First-principles data

Compound  Case  Functional  Work function φ [eV]
CdI2-type hafnium ditelluride  (0001) slab  r2SCAN+rVV10  4.9